First-principles data

According to LAK on r2SCAN geometries, an In atom (bonded to 5 O; 2.39 Å from the defect) at an O vacancy (charge 0; the missing O was bonded to 2 In and 2 Ga; nearest metals Ga at 1.7 Å, In at 1.8 Å, In at 2.4 Å, Ga at 2.5 Å and In at 3.3 Å) in underdense amorphous InGaZnO$_{4}$ of density 5.53 g/cm³ (remark: such values missed their lab check, which had only other elements; a learned potential made the glass) has a ¹¹⁵In NMR quadrupolar coupling parameter C_Q of 302 MHz.